Crystal	System	Theory	Remark	Result
Σ97 (5 5 12)[1-10] symmetric tilt grain boundary in bcc Mo	-	LAK + Landauer transport	the same calculation in r2SCAN missed its lab check	Sharvin-corrected specific resistance 0.775 fΩ m²; mean electron reflectivity 47.4 %; Landauer conductance divided by cross-sectional area 0.6119 ×10¹⁵ S/m²
the bcc Mo(110) / B20 CoSi(001) junction	listed from the bottom up, matched at 8:3 surface cells, strained by up to 2.2%, each crystal's close-packed rows turned from the last one's by 10°	r2SCAN + Landauer transport	this method missed its lab check on sharp joins of pure metals; an idealized interface; sensitive to the cell, as the crystal has few channels	Sharvin-corrected specific resistance 23.6 fΩ m²; mean electron reflectance for upward incidence from the lower Mo 97.3 %; mean R for electrons entering the interface from the upper CoSi 51.5 %; Landauer conductance divided by cross-sectional area 0.03156 ×10¹⁵ S/m²
asymmetric 52.2° grain boundary (3 -4 0)/(2 -11 10) (Σ75) in fcc Ag	-	LAK + Landauer transport	the same calculation in r2SCAN missed its lab check; a form of nearly equal energy has another resistance; a lower structure may exist; may depend on the cell's size; may not be converged	Sharvin-corrected specific resistance 0.175 fΩ m²; mean electron reflectivity 13.6 %; Landauer conductance divided by cross-sectional area 0.7802 ×10¹⁵ S/m²
Σ57 (871)[-111] symmetric tilt grain boundary in fcc Al	-	LAK + Landauer transport	the same calculation in r2SCAN missed its lab check; may depend on the cell's size	Sharvin-corrected specific resistance 0.240 fΩ m²; mean electron reflectivity 24.3 %; Landauer conductance divided by cross-sectional area 1.015 ×10¹⁵ S/m²
Σ21 (4-21)[11-2] symmetric tilt grain boundary in rock-salt TiN	-	r2SCAN + Landauer transport	this method missed its lab check on pure metals' clean boundaries; may not be converged	Sharvin-corrected specific resistance 1.72 fΩ m²; mean electron reflectivity 68.2 %; Landauer conductance divided by cross-sectional area 0.3976 ×10¹⁵ S/m²
BCC W(110)/BCC W(110) contact with a cubic (B1) TiN(001) interlayer 2 atomic layers thick	bottom/middle/top, surface cell ratio 15:12:15, ε_max = 2.2%, in-plane rotation of close-packed rows between adjacent crystals 8° (lower interface), 8° (upper interface)	PBEsol + Landauer transport	the same calculation in r2SCAN missed its lab check on sharp joins of pure metals; an idealized interface	Sharvin-corrected specific resistance 2.03 fΩ m²; mean electron reflectivity 64.3 %; Landauer conductance divided by cross-sectional area 0.3160 ×10¹⁵ S/m²
Lu-rich antiphase boundary on (1 0 1) with displacement vector 1/2[1 -1 0] in L12 Al3Lu	-	LAK + Landauer transport	the same calculation in r2SCAN missed its lab check on pure metals' clean boundaries	Sharvin-corrected specific resistance 1.35 fΩ m²; mean electron reflectivity 43.3 %; Landauer conductance divided by cross-sectional area 0.3216 ×10¹⁵ S/m²
D513 Ni2Al3(11-20) / 4 atomic planes of hcp Ru(0001) / D513 Ni2Al3(11-20) junction	bottom/middle/top, surface cell ratio 2:11:2, ε_max = 3%, in-plane rotation of close-packed rows between adjacent crystals 2° (lower interface), 2° (upper interface)	PBEsol + Landauer transport	the same calculation in r2SCAN missed its lab check on sharp joins of pure metals; an idealized interface	Sharvin-corrected specific resistance 3.00 fΩ m²; mean electron reflectivity 63.7 %; Landauer conductance divided by cross-sectional area 0.2120 ×10¹⁵ S/m²
CsCl-type RuAl(110) / about 10 Å of melt-quenched TiN / CsCl-type RuAl(110) junction	3 small samples averaged, order bottom to top, close-packed directions aligned	r2SCAN + Landauer transport	this method missed its lab check on sharp joins of pure metals; a learned potential made the glass	Sharvin-corrected specific resistance 6.06 fΩ m²
the Σ7 (111) twist grain boundary in fcc Cu	-	r2SCAN + Landauer transport	this method missed its lab check	Sharvin-corrected specific resistance 0.103 fΩ m²; mean electron reflectivity 10.3 %; Landauer conductance divided by cross-sectional area 1.001 ×10¹⁵ S/m²
the Σ77 (8-23)[11-2] symmetric tilt grain boundary in fcc Rh	-	PBEsol + Landauer transport	the same calculation in r2SCAN missed its lab check; a lower structure may exist	Sharvin-corrected specific resistance 0.291 fΩ m²; mean electron reflectivity 40.6 %; Landauer conductance divided by cross-sectional area 1.395 ×10¹⁵ S/m²
the Σ3 (110) twist grain boundary in CsCl-type IrAl	-	PBEsol + Landauer transport	the same calculation in r2SCAN missed its lab check on pure metals' clean boundaries	Sharvin-corrected specific resistance 8.97 fΩ m²; mean electron reflectivity 74.4 %; Landauer conductance divided by cross-sectional area 0.08292 ×10¹⁵ S/m²
Ir/F/Ir sandwich with fcc (111) leads and an F coverage of 12.1 atoms/nm²	written from bottom to top, close-packed rows parallel, upper lead a twin of the lower	r2SCAN + Landauer transport	this method missed its lab check on sharp joins of pure metals; an idealized interface	Sharvin-corrected specific resistance 1.24 fΩ m²; mean electron reflectivity 70.1 %; Landauer conductance divided by cross-sectional area 0.5673 ×10¹⁵ S/m²
Σ29 (520)[001] symmetric tilt grain boundary in fluorite CoSi2	-	PBEsol + Landauer transport	the same calculation in r2SCAN missed its lab check on pure metals' clean boundaries; its magnetic state is unsure	Sharvin-corrected specific resistance 2.04 fΩ m²; mean electron reflectivity 62.3 %; Landauer conductance divided by cross-sectional area 0.3049 ×10¹⁵ S/m²
fcc Cu(111)/TaN(111)/fcc Cu(111) junction with 7 atomic layers of N-terminated rock-salt TaN	films in order from the bottom, supercell of 13/9/13 surface cells, strained ≤ 1.5% to match, close-packed rows of each film at 14° then 14° to those of the film below, no misorientation between the two leads	r2SCAN + Landauer transport	this method missed its lab check on sharp joins of pure metals; an idealized interface; a layer is distorted or partly rebuilt	Sharvin-corrected specific resistance 4.84 fΩ m²; mean electron reflectivity 84.3 %; Landauer conductance divided by cross-sectional area 0.1744 ×10¹⁵ S/m²
Σ83 (992)[1-10] symmetric tilt grain boundary in bcc W	-	PBEsol + Landauer transport	the same calculation in r2SCAN missed its lab check	Sharvin-corrected specific resistance 1.14 fΩ m²; mean electron reflectivity 50.4 %; Landauer conductance divided by cross-sectional area 0.4438 ×10¹⁵ S/m²